1. Ba₃Au₂Zn₂P₄ (P3̄m1), neutral gold vacancy defect (VAu), 33-atom host supercell, chemical potentials taken from the elemental phases: DFT-r2SCAN energy of formation 0.8 eV
2. CaGa2O4 (Fd-3m), neutral Ga vacancy, 28-atom cell, from the pure elements: MACE-MPA-0 (machine-learned potential) energy of formation 7.9 eV
3. TiPt₂SSe₅ (P3m1), neutral selenium vacancy defect (VSe) (site 2 of 5), 36-atom host supercell, chemical potentials taken from the elemental phases: MACE-MPA-0 (machine-learned potential) (remark: doubtful: it includes the strain energy of another functional's geometry) energy of formation 1.5 eV
4. Ti₂Mo₈Ge₃Si₃ (P1), neutral titanium on the germanium site (TiGe) (next to 2 Ge and 8 Mo), 32-atom host supercell, chemical potentials taken from the elemental phases: DFT-r2SCAN energy of formation 0.7 eV
5. ordered Zr₀.₅Ti₁.₅N (Amm2), neutral titanium on the zirconium site (TiZr), 24-atom host supercell, chemical potentials taken from the elemental phases: DFT-PBEsol energy of formation -0.2 eV
6. NaAuGe (Imm2), neutral gold vacancy defect (VAu), 24-atom host supercell, chemical potentials taken from the elemental phases: DFT-HSE06 (remark: doubtful: it includes the strain energy of another functional's geometry) energy of formation 1.3 eV
7. MgLa2YO (P4/mmm), neutral Mg vacancy, 40-atom cell, from the pure elements: PET-OMAD-S (machine-learned potential) energy of formation 1.6 eV
8. Co₂Pd (P6̄2m), neutral cobalt on the palladium site (CoPd), in the palladium-rich limit, using a cell of 36 atoms: r²SCAN+rVV10 energy of formation -0.1 eV
9. LaYInGa (P4mm), neutral Y vacancy, 32-atom cell, from the pure elements: DFT-HSE06 (remark: doubtful: it includes the strain energy of another functional's geometry) energy of formation 1.5 eV
10. Mg₃Y₃PtCuZn (P3), neutral yttrium vacancy defect (VY), 27-atom host supercell, chemical potentials taken from the elemental phases: OFR2 (remark: doubtful: it includes the strain energy of another functional's geometry) energy of formation 2.9 eV
11. TiTaGe (P31m), neutral tantalum vacancy defect (VTa), 27-atom host supercell, chemical potentials taken from the elemental phases: PET-OMAD-S (machine-learned potential) energy of formation 2.7 eV
12. Pd3Ni3Ag2Sn4 (P2/m), neutral Ni vacancy (11-fold site), 24-atom cell, from the pure elements: DFT-r2SCAN energy of formation 0.0 eV
13. LuB2C (Pbam), neutral C-on-B antisite (next to 2 B and 1 C), 32-atom cell, from the pure elements: DFT-r2SCAN energy of formation 1.3 eV
14. Ag₃In₅Sn (Cm), neutral silver vacancy defect (VAg) (next to 2 Ag, 6 In and 2 Sn), 27-atom host supercell, chemical potentials taken from the elemental phases: r²SCAN+SOC (remark: doubtful: it includes the strain energy of another functional's geometry) energy of formation 0.0 eV
15. YAgSeTe (Cmm2), neutral silver on the yttrium site (AgY) (next to 4 Se and 2 Te), 32-atom host supercell, chemical potentials taken from the elemental phases: DFT-PBEsol energy of formation 5.3 eV
16. Y₃Sb (P1), neutral hydrogen in an interstitial position (Hᵢ), in the yttrium-rich limit, using a cell of 32 atoms: DFT (LDA) (remark: doubtful: it includes the strain energy of another functional's geometry) energy of formation -1.5 eV
17. NbPd₁₄Al (P4/mmm), neutral niobium on the palladium site (NbPd) (site 1 of 5), 32-atom host supercell, chemical potentials taken from the elemental phases: DFT-PBEsol energy of formation -2.3 eV
18. TaNbCo₃Al₃ (P4mm), neutral aluminum vacancy defect (VAl) (12-fold site), 32-atom host supercell, chemical potentials taken from the elemental phases: DFT-r2SCAN energy of formation 2.3 eV
19. In₄GaAl₃P₈ (Cm), neutral indium vacancy defect (VIn) (site 3 of 3), 32-atom host supercell, chemical potentials taken from the elemental phases: BEEF-vdW (remark: doubtful: it includes the strain energy of another functional's geometry) energy of formation 2.7 eV
20. RuCo3Ge3Si (R3), neutral Si-on-Ru antisite, 32-atom cell, from the pure elements: DFT-r2SCAN energy of formation 3.6 eV
21. Mo5CuAl2 (P-4m2), neutral Mo-on-Cu antisite, 32-atom cell, from the pure elements: DFT-r2SCAN energy of formation -1.6 eV
22. Si5GeSn4 (I-4m2), neutral Si vacancy (site 1 of 3), 30-atom cell, from the pure elements: r²SCAN+rVV10 (remark: doubtful: it includes the strain energy of another functional's geometry) energy of formation 2.0 eV
23. V₆IrAl (Pm3̄), neutral vanadium vacancy defect (Va_{V}), 32-atom host supercell, chemical potentials taken from the elemental phases: MACE-MPA-0 (machine-learned potential) energy of formation 2.6 eV
24. RuIr (Cm), neutral iridium vacancy defect (VIr) (site 4 of 5), in the iridium-rich limit, using a cell of 30 atoms: DFT-PBEsol energy of formation 2.7 eV
25. WSSe (Pm), neutral tungsten vacancy defect (VW) (next to 2 S and 4 Se), 24-atom host supercell, chemical potentials taken from the elemental phases: PET-OMAD-S+D3(BJ) (machine-learned potential) energy of formation 5.0 eV
26. Sn₅Ge₅Si₂ (Cm), neutral silicon vacancy defect (VSi) (site 2 of 2), 36-atom host supercell, chemical potentials taken from the elemental phases: DFT-r2SCAN (remark: doubtful: a label or description may not fit the structure that was computed) energy of formation 1.1 eV
27. BaMnPtO₆ (P312), neutral barium vacancy defect (VBa), 54-atom host supercell, chemical potentials taken from the elemental phases: DFT-HSE06 (remark: doubtful: it includes the strain energy of another functional's geometry) energy of formation 11.1 eV
28. CaSc₂In₉ (P4/mmm), neutral calcium on the scandium site (CaSc), 24-atom host supercell, chemical potentials taken from the elemental phases: r²SCAN+D3(BJ)-ATM energy of formation 0.0 eV
29. Hf2Ti2VN5 (R-3m), neutral Hf-on-V antisite, 40-atom cell, from the pure elements: DFT-PBEsol energy of formation -1.5 eV
30. Ca₂AgZn₂P₃ (P6₃/mmc), neutral phosphorus on the zinc site (PZn), 48-atom host supercell, chemical potentials taken from the elemental phases: PET-OMat-S (machine-learned potential) energy of formation 2.2 eV
31. HgZn5S6 (P3m1), neutral Hg-on-Zn antisite (site 4 of 5), 48-atom cell, from the pure elements: DFT-r2SCAN (remark: doubtful: it includes the strain energy of another functional's geometry) energy of formation 1.8 eV
32. Sb₆S₄Te₅, neutral antimony vacancy defect (VSb) (site 5 of 6) in a sheet, 30-atom host supercell, chemical potentials taken from the elemental phases: DFT (LDA) (remark: doubtful: it includes the strain energy of another functional's geometry) energy of formation 1.7 eV